Calculated properties

## Zn3BaP3 (#223), neutral P-on-Zn antisite (P_{Zn}), 28-atom host supercell, chemical potentials taken from the elemental phases
HSE06 results
remark: doubtful: it includes the strain energy of another functional's geometry
defect formation energy: -0.02 eV

## Ga4Zn3Mg2 (#69)
PBEsol results
mean density of states in a window of roughly ±0.2 eV centred on EF: 0.348 states/eV per atom

## blue gold (In2Au), Mg dopant on an Au site (Mg_{Au}), on 1 of 8 sublattice sites
HSE06 results
mean density of states in a window of roughly ±0.4 eV centred on EF: 0.310 states/eV per atom

## ordered In0.25Ga0.5Al0.25Sb (#111), Ni dopant on a Ga site (Ni_{Ga}), on 1 of 8 sublattice sites
r²SCAN+rVV10 results
substitutional energy: 1.58 eV

## PbSnSe3 (C2)
r2SCAN results
mean density of states in a window of roughly ±0.4 eV centred on EF: 0.225 states/eV per atom

## SnCoHf (#190), neutral Sn-on-Co antisite (Sn_{Co}) (9-fold site), 36-atom host supercell, chemical potentials taken from the elemental phases
SevenNet-0 (machine-learned potential) results
defect formation energy: 2.85 eV

## fergusonite TaLuO4 (#15), In dopant on a Lu site (In_{Lu}), on 1 of 4 sublattice sites
PBEsol results
calculated widest gap in the density of states around EF: 3.364 eV
calculated HOMO-LUMO energy gap ΔEHL: 3.364 eV

## RbFr4Br5(001) surface (#71), slab thickness = 12.8 Å
HISS results
remark: doubtful: it includes the strain energy of another functional's geometry
E_surf: 0.17 J/m2

## zinc-blende InP, Mo dopant on an In site (Mo_{In}), on 1 of 16 sublattice sites
PET-OMat-S (machine-learned potential) results
substitutional energy: 1.85 eV

## Y2Rh2Zn (Immm), (100) surface, 10.2 Å film
HSE06 results
electron work function: 3.38 eV

## Sn2Co (#140), Nb dopant on a Sn site (Nb_{Sn}), 25% Nb doping
PBEsol+DMFT results
largest screened d-shell local moment in the paramagnetic phase: 0.178 μB
largest instantaneous d-shell magnetic moment: 1.726 μB

## TaPd2 (Immm), (100) surface, 5.7 Å film
PBEsol results
E_surf: 2.57 J/m2

## BiSc2O2(101) surface (#139), slab thickness = 3.5 Å
LDA results
remark: doubtful: it includes the strain energy of another functional's geometry
E_surf: 0.94 J/m2

## GeTe2(110) surface (#122), slab thickness = 8.3 Å
PBEsol results
average nearest-neighbor distance: 2.695 Å
film thickness measured between the outermost atomic centers: 6.346 Å
closest atom–atom distance: 2.671 Å

## sphalerite (ZnS)
B1WC results
calculated widest gap in the density of states around EF: 3.265 eV
calculated HOMO-LUMO energy gap ΔEHL: 3.265 eV
measured: band gap = 3.6 eV (sphalerite, at Γ)

## NiCo2Rh(100) surface (#139), slab thickness = 7.1 Å
vdW-DF2 results
mean density of states in a window of roughly ±0.2 eV centred on EF: 1.420 states/eV per atom
spin polarisation of the electronic states near the Fermi level: -58.49 %
largest atomic spin magnetic moment: 1.881 μB

## MgTb (Pm-3m), Mn substituting for Mg, 6.25% Mn
r2SCAN results
mean density of states in a window of roughly ±0.4 eV centred on EF: 2.152 states/eV per atom
spin polarisation of the electronic states near the Fermi level: -59.27 %
total spin magnetic moment of the cell: 108.2 μB
largest atomic spin magnetic moment: 6.195 μB

## MnCoS3 (#11)
PET-OMat-S (machine-learned potential) results
bulk modulus: 63 GPa

## MoZnO4 (#13), Mg dopant on a Mo site (Mg_{Mo}), on 1 of 4 sublattice sites
DD-RSH-CAM results
remark: doubtful
calculated widest gap in the density of states around EF: 1.101 eV
measured: undoped MoZnO4 (wolframite, P2/c): band gap = 3.22 eV

## Al2ZnO4 spinel, Se dopant on a Zn site (Se_{Zn}), on 1 of 4 sublattice sites
r²SCAN+rVV10 results
substitutional energy: 6.26 eV

## BaVAsO6 (P312)
HSE06 results
electron effective mass: 1.05 m₀

## MoW2Ta3 (#65)
r2SCAN results
mean density of states in a window of roughly ±0.4 eV centred on EF: 0.747 states/eV per atom

## TaCs2Br2I4(110) surface (#12), slab thickness = 19.3 Å
HSE06 results
remark: doubtful: it includes the strain energy of another functional's geometry
E_surf: 0.04 J/m2

## MgCd3S3Se (P3m1), (11-20) surface, 8.3 Å film
LDA results
EA: 4.33 eV